Calculated properties

| formula | case | method | ⁶⁹Ga quadrupolar coupling constant C_Q [MHz] | net spin within the atom's Voronoi cell [electrons] |
|---|---|---|---|---|
| GaN | substitutional Sb impurity at the N site, charge +1, spin 1/2, about C1 symmetry, nucleus: Ga with 3 N at 1.89 to 1.91 Å and 1 Sb at 2.48 Å, 2.48 Å from the atom with the most spin | PBEsol on HSE06 geometries | 46.7 | 0.092 |